First-principles data

We ran scalar-relativistic LDA on an isolated pair of neutral Ni and Bi atoms (lowest electronic state found, spin-unrestricted) (remark: unlike r2SCAN's) and found that its net number of unpaired spins (0.35 Å apart) is 5, its net number of unpaired spins (1.5 Å apart) is 1 and its net number of unpaired spins (2.2 Å apart) is 1. When HN(CH3)2 adsorbed on δ-Ni2Si(100) (b < a < c setting) with Ni termination is calculated with rev-vdW-DF2, the zero-point energy change on adsorption is 0.08 eV, the net Bader charge on the adsorbate is 0.12 e, the work function change on adsorption (one adsorbate per 1.05 nm²) is -1.05 eV and the highest harmonic wavenumber of the adsorbate is 3351 cm-1.